First-principles data

1T-TiS2 in P-3m1, rhodium-on-titanium substitution, 1 of 9 replaced by DFT-LDA (remark: doubtful: it includes the strain energy of another functional's geometry) → substitution energy 3.01 eV
TaNb2CN2 in P-6m2, zirconium-on-niobium substitution (next to 3 C and 3 N), 1 of 16 replaced by DFT (PBEsol) → substitution energy -0.56 eV
TaNi in P63/mmc, Pd substituting for Ni, 1 in 18 by DFT (PBEsol) → substitution energy 0.22 eV
RbSO4F in P-1, chlorine-on-oxygen substitution (site 4 of 4), 1 of 16 replaced by optPBE-vdW (remark: doubtful: it includes the strain energy of another functional's geometry) → substitution energy 0.31 eV
Cu2Al2STe3 in C2, phosphorus-on-sulfur substitution, 1 of 4 replaced by MACE-MPA-0 (machine-learned potential) → substitution energy 0.94 eV
SrCaBi6 in P4/mmm, In substituting for Bi (next to 8 Bi and 4 Sr), 1 in 24 by MACE-MPA-0 (machine-learned potential) → substitution energy 0.11 eV
Mg6ZrO8 in Fm-3m, P substituting for O (5-fold site), 1 in 32 by rMS-RPBEl (remark: doubtful: it includes the strain energy of another functional's geometry) → substitution energy 6.68 eV
CuSbSnS4 in Imma, lead-on-tin substitution, 1 of 4 replaced by DFT (PBEsol) → substitution energy 0.61 eV
hexagonal GeSb4Te7 in P-3m1, carbon-on-germanium substitution, 1 of 4 replaced by rVV10 → substitution energy 4.26 eV
MgSc4In3 in Pmma, tantalum-on-scandium substitution (site 2 of 2), 1 of 16 replaced by rMS-RPBEl (remark: doubtful: it includes the strain energy of another functional's geometry) → substitution energy 1.86 eV
Sc6SbSe5 in C2/m, tellurium-on-selenium substitution (site 1 of 3), 1 of 20 replaced by BEEF-vdW (remark: doubtful: it includes the strain energy of another functional's geometry) → substitution energy 1.12 eV
rhombohedral BaBiO3, iridium-on-bismuth substitution (site 2 of 2), 1 of 8 replaced by r²SCAN+D3(BJ) → substitution energy 1.14 eV